Compound  Symmetry  Functional  m*_DOS (electrons) [m₀]  Electron effective density of states (Nc) at 300 K [cm⁻³]  Energy of the next same-spin conduction band above the lowest conduction band [eV]  Hole DOS effective mass [m₀]  Effective valence band density of states (300 K) [cm⁻³]  ΔE to next VB (same spin) [eV]
Na4 Np1 O4  C2/m  DFT (r2SCAN)  0.79  1.8e+19  1.08  26  3.3e+21  0.00